Computed values

crystal, space group, system, functional, distance from Mg to Ge (the 4 nearest Ge) [Å]
diamond-cubic Ge, Fd-3m, "Mg on Ge's site, charge -2", PBEsol, 2.50